Sc2PCl (Fmmm) (at a pressure of 3 GPa) was studied in SevenNet-l3i5 (machine-learned potential), where its V/N equals 20 Å³/atom.

Within DFT (PBE), Mg4Mn12CdGa12 (I-43m) is found to have an a of 9.637 Å.

KAlTe2 (P3m1) was studied in DFT (PBEsol), where its E_f equals -0.4 eV per atom.

A sheet of GaSe (+1% uniaxial strain along a shortest lattice vector, other dimensions held) was studied in HSE06@PBE, where its calculated E_gap equals 2.5 eV.